First-principles data

GLLB-SC run on Ba2ZrPbO6 (space group P4/mmm), ε_[001] = +3%, uniaxial finished: effective mass of electrons = 0.25 m0
DFT (PBEsol) run on YScGaN3 (space group Cm), under biaxial strain of -1% in the (001) plane finished: effective mass of electrons = 0.26 m0
GFN1-xTB (tight binding) run on W2S3Se, free-standing 2D crystal finished: effective mass of electrons = 0.41 m0
r2SCAN meta-GGA run on Mg3HgS2Se2 (space group Cm), lattice parameters set to Cd3HgS2Se2 values finished: effective mass of electrons = 0.18 m0
DFT (PBEsol) run on orthorhombic MgGeN2 (space group Pna21), ε_[010] = +3%, uniaxial finished: effective mass of electrons = 0.24 m0
PW91 run on half-Heusler HfNiSi finished: effective mass of electrons = 0.65 m0
DFT-LDA run on InAl3B4N8 (space group Pmm2) finished: effective mass of electrons = 0.62 m0
GLLB-SC run on InAl2N3 (space group Cmc21), under biaxial strain of +2% in the (001) plane finished: effective mass of electrons = 0.28 m0
DFT (PBEsol) run on Cd2MgSe3 (space group P3m1) finished: effective mass of electrons = 0.10 m0
GLLB-SC run on 2H-WSe2 (space group P63/mmc), +1% biaxial strain in the (0001) plane finished: effective mass of electrons = 0.49 m0
DFT (PBEsol) run on Ag2MgC2O6 (space group R-3) finished: effective mass of electrons = 0.59 m0
DFT (PBEsol) run on LiAgIn2S4 (space group I-4) finished: effective mass of electrons = 0.18 m0
mBJ run on rock-salt LiCl finished: effective mass of electrons = 0.53 m0
DFT (PBE) run on HfSi2N4 (space group Cc) finished: effective mass of electrons = 0.48 m0
DFT (PBEsol) run on MgZrO3 (space group Cmcm) finished: effective mass of electrons = 0.41 m0
DFT (PBE) run on Na2TaNbO6 (space group R-3) (remark: doubtful) finished: effective mass of electrons = 0.48 m0